r2SCAN+rVV10 shifted to the HSE06 gap predicts that C4H6AgN3 (Pna21) has an onset of direct absorption at 1 per μm of 5.09 eV, a calculated onset above band gap of 0.18 eV, an onset of direct absorption at 10 per μm of 5.43 eV, a direct absorption at 589 nm of 0.00 per μm and an efficiency of an ideal solar cell 0.5 μm thick by direct absorption of 0.0 %.